Calculated properties

DFT-PBEsol run on PbSi5Ge6 in P3m1, Ga substituting for Si (site 3 of 5), 5% Ga finished: near-Fermi-level density of states (DOS, window half-width ≈ 0.4 eV) = 0.102 states/eV per atom